According to DFT (LDA), HfMoSi in P3m1 has a D(E) averaged from about 0.2 eV below to about 0.2 eV above EF of 0.505 states/eV per atom and a mean Fermi velocity ⟨vF⟩ of 4.614 10⁵ m/s.